{"formula": "Ta3VC2", "sg": "P3m1", "xc": "PET-OMat-S (machine-learned potential)", "V/N [Å³ per atom]": 13}
{"formula": "AgMo3", "sg": "Pm-3m", "xc": "EAM (force field)", "V/N [Å³ per atom]": 18}